Calculated properties

* otherwise chlorine-covered silicon (001)-(2×1) surface, reaction SiH2I2(g) → SiH2I* + I* (dissociative adsorption) at the two atoms of one dimer (bare Si and bare Si), A = 2.36 nm² per surface cell: rev-vdW-DF2//r²SCAN+rVV10 (remark: not checked against measurements) precursor-state adsorption energy before reaction (negative = bound) -0.93 eV, reaction energy relative to the separated reactants -2.29 eV
* amorphous SiO2 with 4.1 F per nm², etch step (*O)2SiF2 + CH3F(g) → (*O)SiF3 + *OCH3 (CH3F breaking the Si-O back bond), at the Si that starts bonded to F at 1.56, F at 1.58, O at 1.60 and O at 1.61 Å, whose 1.61 Å bond breaks, 1.45 nm² cell: r²SCAN+rVV10 (remark: not checked against measurements; one patch of a glass that a learned potential made; one site of one small amorphous model; the surface is metastable, as it has a lower form) adsorption energy of the pre-reaction complex (negative if exothermic) -0.35 eV, reaction energy from separated reactants to product -0.32 eV